We ran DD-PBE0 on HSE06 geometries on a carbon-for-oxygen substitution complexed with a carbon-for-oxygen substitution in α-Al2O3 (q = 0, S = 1, approximate C1 symmetry) and found that its total spin population on the Al atoms is 0.44 electrons, its total spin population on the C atoms is 1.31 electrons and its total spin population on the O atoms is 0.25 electrons.
When a zirconium-for-aluminum substitution complexed with the nitrogen vacancy in wurtzite AlN (charge q = 0, electron spin 1, symmetry ≈ Cs) is calculated with DD-PBE0 on HSE06 geometries, the total spin population on the Al atoms is 0.75 electrons, the total spin population on the N atoms is 0.46 electrons and the total spin population on the Zr atoms is 0.79 electrons.